- bcc W Σ3 (112)[1-10] coherent twin boundary with Ti at the boundary, segregant areal density 1.36 nm^-2: DFT-r2SCAN (remark: this method missed its lab check; the solute's site lies off the boundary plane) E_seg at the most stable site (reference: most stable site in bulk W, negative = bound) 0.15 eV